crystal  system  method  remark  result
aqueous cleavage of the Ge-Si bond of GeH-Si at a corner of a ten-atom cage cut from silicon and capped with H, as on a (111) face, with Si elsewhere (a cluster model of SiGe) by HF2⁻  explicit solvation by 3 extra waters, 1 molar etchant, direct channel, not via an adduct  LC-ωPBE-D3(BJ)/SMD//B3LYP-D4  this method missed its lab check  relative Gibbs energy of the pre-reactive complex (25 °C, separated reactants as zero) 28.6 kJ/mol; free energy of activation (ΔG‡) measured from the separate reactants for Ge-Si bond rupture accompanied by Ge-F bond formation and hydrogen transfer at 25 °C 188.9 kJ/mol; ΔG(separated reactants → product complex) at 25 °C 57.4 kJ/mol
cleavage of the Si–C bond in Si(OH)F2-CH2SiH3 (model cluster for SiC or SiCO) by aqueous HF2⁻  explicit solvation by 3 further H2O, 1 mol dm⁻³ etchant, by an associative mechanism  DLPNO-CCSD(T)/CBS//B3LYP-D4 plus ωB97M-V/SMD solvation  this method missed its lab check  relative Gibbs energy of the pre-reactive complex (25 °C, separated reactants as zero) 18.8 kJ/mol; Gibbs energy of the first transition state relative to the separated reactants (Si-F forms and Si-O forms, 25 °C) 90.2 kJ/mol; free-energy difference at 25 °C (first intermediate, an adduct, minus separated reactants) 47.1 kJ/mol; G_rel of transition state 2 (H transfer and Si–O bond rupture, 25 °C, zero at the isolated reactants) 87.7 kJ/mol; Gibbs energy ΔG of the 2nd intermediate (addition complex) relative to the infinitely separated reactants at 25 °C 23.6 kJ/mol; ΔG(isolated reactants → TS3) at 25 °C with the Si-F bond forming in TS3 64.3 kJ/mol
wet chemical oxidation of the Si-Ge bond in SiGe (cluster model SiHF2-GeH3) by HO2⁻ in water  stepwise oxidation mechanism, 3 additional explicit waters, etchant concentration 1 mol/L  PBE0-D3(BJ)/SMD//B3LYP-D4  this method missed its lab check  relative Gibbs energy of the pre-reactive complex (25 °C, separated reactants as zero) 27.4 kJ/mol; Gibbs free energy of the intermediate (adduct) relative to the separated reactants at 25 °C -47.3 kJ/mol; Gibbs free energy of TS2 (Ge–O bond formation, Si–Ge and O–O bond cleavage, H transfer) relative to the separated reactants at 25 °C -20.9 kJ/mol; ΔG(separated reactants → product complex) at 25 °C -493.9 kJ/mol
H2SO4-mediated Si–O bond scission in the SiO2 model cluster Si(OH)3-OSi(OH)3 in water  associative reaction path, 1 M etchant as a preformed complex, 3 added explicit waters  ωB97M-V/SMD//B3LYP-D4  this method missed its lab check  relative Gibbs energy of the pre-reactive complex (25 °C, separated reactants as zero) 9.8 kJ/mol; ΔG‡(TS1) vs. separated reactants (Si–O formation + H transfer, 25 °C) 61.5 kJ/mol; free-energy difference at 25 °C (first intermediate, an adduct, minus separated reactants) 58.1 kJ/mol; TS2 free energy referenced to the free reactants (H-transfer step, T = 25 °C) 63.5 kJ/mol; Gibbs energy ΔG of the 2nd intermediate (addition complex) relative to the infinitely separated reactants at 25 °C 57.6 kJ/mol; ΔG(separated reactants → product complex) at 25 °C 30.3 kJ/mol
wet chemical oxidation of the Si-Sn bond in SiGeSn (cluster model Si(OH)3-SnH3) by HO2⁻ in water  stepwise oxidation mechanism, 3 additional explicit waters, etchant concentration 1 mol/L  ωB97M-V/SMD//B3LYP-D4  this method missed its lab check  relative Gibbs energy of the pre-reactive complex (25 °C, separated reactants as zero) -21.0 kJ/mol; Gibbs energy of activation Δ‡G for TS1 measured from the isolated reactants (formation of the Si-O bond, 25 °C) 15.9 kJ/mol; Gibbs free energy of the intermediate (adduct) relative to the separated reactants at 25 °C -4.3 kJ/mol; ΔG(separated reactants → product complex) at 25 °C -466.9 kJ/mol
reaction of the silicon oxynitride model cluster SiF3-OSi(NH2)3 with aqueous OH⁻ to break the Si–O bond  explicit solvation by 3 further H2O, 1 mol dm⁻³ etchant, by an associative mechanism  PBE0-D3(BJ)/SMD//B3LYP-D4  this method missed its lab check  relative Gibbs energy of the pre-reactive complex (25 °C, separated reactants as zero) 32.5 kJ/mol; free-energy difference at 25 °C (first intermediate, an adduct, minus separated reactants) 12.6 kJ/mol; Gibbs energy ΔG of the 2nd intermediate (addition complex) relative to the infinitely separated reactants at 25 °C -65.9 kJ/mol; Gibbs free energy of the third intermediate (adduct) relative to the separated reactants at 25 °C -24.9 kJ/mol; ΔG_IM4 relative to the sum of the isolated reactants (adduct, T = 25 °C) -33.4 kJ/mol; ΔG of TS5 (Si–O cleavage) vs. separated reactants at 25 °C -3.1 kJ/mol
aqueous cleavage of the Si-Ge bond of Si(OSiH3)(GeH3)2-GeH3 (a cluster model of SiGe under its native oxide) by water  direct mechanism in pure water, no adduct, 3 extra explicit H2O  ωB97M-V/C-PCM//B3LYP-D4  this method missed its lab check  relative Gibbs energy of the pre-reactive complex (25 °C, separated reactants as zero) 41.0 kJ/mol; ΔG‡(TS1) from separated reactants for Si–O formation, Si–Ge cleavage and H transfer at 25 °C 97.1 kJ/mol; Gibbs free energy of the intermediate (bond cleaved, new group on the central atom) relative to the separated reactants at 25 °C 81.6 kJ/mol; Gibbs free energy change from the isolated reactants to the second transition state (involving 2 H transfers) at 25 °C 86.8 kJ/mol; ΔG(separated reactants → product complex) at 25 °C -53.6 kJ/mol
the aqueous oxidation of the Si-Si bond of Si(SiH3)2(OH)-SiH3 (a cluster model of silicon) by H2O2  2 further explicit waters, etchant at 1 mol/L, multistep oxidation  r²SCAN-D4/SMD//B3LYP-D4  this method missed its lab check  relative Gibbs energy of the pre-reactive complex (25 °C, separated reactants as zero) 14.5 kJ/mol; Gibbs free energy of the intermediate (adduct) relative to the separated reactants at 25 °C 74.2 kJ/mol; TS2 free energy relative to the sum of the isolated reactants (Si-O forms as Si-Si and O-O break with H transfer, T = 25 °C) 66.7 kJ/mol; ΔG(separated reactants → product complex) at 25 °C -496.5 kJ/mol
aqueous SiF3-OSi(OH)3 + H3PO4 + H3O⁺ reaction (Si–O cleavage, SiO2 cluster model)  associative reaction path, 1 M etchant as a preformed complex, 3 added explicit waters  PBE0-D3(BJ)/SMD//B3LYP-D4  this method missed its lab check  relative Gibbs energy of the pre-reactive complex (25 °C, separated reactants as zero) 17.4 kJ/mol; free-energy difference at 25 °C (first intermediate, an adduct, minus separated reactants) 15.5 kJ/mol; Gibbs energy ΔG of the 2nd intermediate (addition complex) relative to the infinitely separated reactants at 25 °C 45.5 kJ/mol; Gibbs free energy of the third intermediate (adduct) relative to the separated reactants at 25 °C 48.0 kJ/mol; fourth transition-state free energy with respect to infinitely separated reactants (silicon–oxygen bond cleavage, 25 °C) 53.0 kJ/mol; ΔG(separated reactants → product complex) at 25 °C 23.0 kJ/mol
aqueous cleavage of the Al-N bond of Al(OH)2(H2O)-NHAl(OH)2(H2O) (a cluster model of AlN) by NH2OH (by its O)  3 additional explicit water molecules, 1 M etchant, pathway in which the metal first binds the incoming group  r²SCAN-D4/SMD//B3LYP-D4  this method missed its lab check; includes the metal's uptake of water; the metal may hold too few waters; forms with a further bridge, which can be much lower, were left out  relative Gibbs energy of the pre-reactive complex (25 °C, separated reactants as zero) -26.7 kJ/mol; ΔG‡(TS1) vs. separated reactants (Al–O formation + H transfer, 25 °C) 10.3 kJ/mol; Gibbs free energy change from the separated reactants to the bond-intact intermediate bearing a new non-water ligand on the metal center at 25 °C -18.7 kJ/mol; Gibbs free energy of TS2 (Al–N bond cleavage) relative to the separated reactants at 25 °C 30.0 kJ/mol; ΔG(separated reactants → product complex) at 25 °C -61.1 kJ/mol
Si–Ge bond oxidation by peracetic acid in water (Si(GeH3)3–GeH3 cluster model of SiGe)  3 extra explicit waters, c(etchant) = 1 mol/L, oxidation in one step  ωB97M-V/SMD//B3LYP-D4  this method missed its lab check  relative Gibbs energy of the pre-reactive complex (25 °C, separated reactants as zero) 20.3 kJ/mol; Gibbs energy of the transition state relative to the separated reactants (Si-O forms, Ge-O forms, Si-Ge breaks, O-O breaks and H transfer, 25 °C) 130.2 kJ/mol; ΔG(separated reactants → product complex) at 25 °C -380.5 kJ/mol
the aqueous cleavage of the Ge-Si bond of Ge(SiH3)(OH)2-SiH3 (a cluster model of SiGe) by OH⁻  3 further explicit waters, etchant at 1 mol/L, associative path  ωB97M-V/SMD//B3LYP-D4  this method missed its lab check  relative Gibbs energy of the pre-reactive complex (25 °C, separated reactants as zero) 12.6 kJ/mol; ΔG‡(TS1) vs. separated reactants (Ge–O formation + H transfer, 25 °C) 34.4 kJ/mol; free-energy difference at 25 °C (first intermediate, an adduct, minus separated reactants) 24.5 kJ/mol; Gibbs free energy of TS2 (Ge–Si bond cleavage) relative to the separated reactants at 25 °C 69.1 kJ/mol; relative free energy of the bond-cleaved second intermediate bearing a new group on its center (25 °C, sum of isolated reactants set to zero) 66.9 kJ/mol; ΔG(separated reactants → H-transfer TS3) at 25 °C 77.1 kJ/mol
Si–O bond cleavage in SiF3-OSi(OH)F2 (a cluster model of SiO2) by OH⁻ in aqueous solution  explicit solvation by 3 further H2O, 1 mol dm⁻³ etchant, by an associative mechanism  r²SCAN-D4/SMD//B3LYP-D4  this method missed its lab check  relative Gibbs energy of the pre-reactive complex (25 °C, separated reactants as zero) -46.5 kJ/mol; free-energy difference at 25 °C (first intermediate, an adduct, minus separated reactants) -62.5 kJ/mol; Gibbs free energy change from the isolated reactants to the second transition state (involving 3 H transfers) at 25 °C -64.8 kJ/mol; Gibbs energy ΔG of the 2nd intermediate (addition complex) relative to the infinitely separated reactants at 25 °C -101.6 kJ/mol; ΔG(isolated reactants → TS3) at 25 °C with the Si-O bond forming in TS3 -68.9 kJ/mol; Gibbs free energy of the third intermediate (adduct) relative to the separated reactants at 25 °C -75.0 kJ/mol
HCl-mediated Ge–O bond scission in the GeO2 model cluster GeCl3-OGeH3 in water  associative reaction path, 1 M etchant as a preformed complex, 3 added explicit waters  r²SCAN-D4/SMD//B3LYP-D4  this method missed its lab check  relative Gibbs energy of the pre-reactive complex (25 °C, separated reactants as zero) 29.0 kJ/mol; Gibbs energy of activation Δ‡G for TS1 measured from the isolated reactants (formation of the Ge-Cl bond, 25 °C) 46.1 kJ/mol; free-energy difference at 25 °C (first intermediate, an adduct, minus separated reactants) 37.3 kJ/mol; TS2 free energy referenced to the free reactants (H-transfer step, T = 25 °C) 40.4 kJ/mol; Gibbs energy ΔG of the 2nd intermediate (addition complex) relative to the infinitely separated reactants at 25 °C 46.6 kJ/mol; relative Gibbs energy of TS3 (Ge-O scission, 25 °C, separated reactants = 0) 62.8 kJ/mol
aqueous oxidation of the Si-Si bond of Si(AsH2)(SiH3)(OH)-SiH3 (a cluster model of silicon with arsenic) by peracetic acid  stepwise oxidation mechanism, 3 additional explicit waters, etchant concentration 1 mol/L  PBE0-D3(BJ)/SMD//B3LYP-D4  this method missed its lab check  relative Gibbs energy of the pre-reactive complex (25 °C, separated reactants as zero) 12.0 kJ/mol; ΔG‡(TS1) vs. separated reactants (Si–O formation + H transfer, 25 °C) 73.8 kJ/mol; Gibbs free energy of the intermediate (adduct) relative to the separated reactants at 25 °C 67.6 kJ/mol; Gibbs energy at 25 °C of the 2nd TS (forming bond Si–O, breaking bonds Si–Si and O–O) minus that of the separated reactants 76.5 kJ/mol; ΔG(separated reactants → product complex) at 25 °C -483.7 kJ/mol
the aqueous cleavage of the Si-Si bond of Si(OSiH3)(SiH3)2-SiH3 (a cluster model of silicon under its native oxide) by HF2⁻  3 further explicit waters, etchant at 1 mol/L, direct path with no adduct  PBE0-D3(BJ)/SMD//B3LYP-D4  this method missed its lab check  relative Gibbs energy of the pre-reactive complex (25 °C, separated reactants as zero) 33.4 kJ/mol; Gibbs energy change ΔG at 25 °C on going from the separate reactants to the first transition state (in which Si–F forms, Si–Si breaks and H is transferred) 103.4 kJ/mol; Gibbs free energy of the intermediate (bond cleaved, new group on the central atom) relative to the separated reactants at 25 °C 86.3 kJ/mol; ΔG(separated reactants → product complex) at 25 °C -51.6 kJ/mol